DFT results

Q: What does r2SCAN meta-GGA give for the (110) surface of PdAl3 (Cmcm)?
A: The E_surf is 0.9 J/m2.

Q: What does r2SCAN meta-GGA give for the (21-30) surface of Hf5InSb3 (P63/mcm) (remark: perhaps lowered by a distortion)?
A: The E_surf is 1.3 J/m2.

Q: What does r2SCAN meta-GGA give for a (101) slab of tetragonal La2NSe (No. 129)?
A: The E_surf is 0.6 J/m2.

Task: estimate the r2SCAN meta-GGA result for a (0001) slab of trigonal Fe12CN2 (No. 149).
Answer: E_surf 2.1 J/m2

Q: What does r2SCAN meta-GGA give for the (01-15) surface of RbKSn2O3 (R-3m)?
A: The E_surf is 0.5 J/m2.

Q: What does r2SCAN meta-GGA give for a (111) slab of tetragonal Ti5Si4 (No. 92)?
A: The E_surf is 2.2 J/m2.

Q: What does r2SCAN meta-GGA give for a (213) slab of tetragonal InTiRh2 (No. 139)?
A: The E_surf is 1.8 J/m2.

Task: estimate the r2SCAN meta-GGA result for a (101) slab of tetragonal PdFe (No. 129).
Answer: E_surf 1.9 J/m2

Q: What does r2SCAN+rVV10 give for a (013) slab of triclinic ZnMgCuTe3 (No. 2)?
A: The E_surf is 0.3 J/m2.

Q: What does r2SCAN meta-GGA give for a (111) slab of cubic AlCoMnTa (No. 216) (without spin polarization) (remark: may be polar)?
A: The E_surf is 3.5 J/m2.

Task: estimate the GGA-PBEsol result for a (20-21) slab of hexagonal OsW2N (No. 187).
Answer: E_surf 3.5 J/m2

Q: What does r2SCAN meta-GGA give for a (10-11) slab of hexagonal Pd6TaTi (No. 194)?
A: The E_surf is 1.9 J/m2.

Q: What does r2SCAN meta-GGA give for the (102) surface of TiCoGa4Ge (P4/mmm) (no spin)?
A: The E_surf is 0.8 J/m2.

Q: What does r2SCAN meta-GGA give for a (20-1) slab of monoclinic Zn16Ca7SiSb16 (No. 12)?
A: The E_surf is 0.5 J/m2.

Q: What does r2SCAN meta-GGA give for the (110) surface of Tl2Si2Se5 (Cmcm)?
A: The E_surf is 0.1 J/m2.

Q: What does r2SCAN+rVV10 give for a (001) slab of monoclinic InZn2CuTe2Se2 (No. 5)?
A: The E_surf is 0.6 J/m2.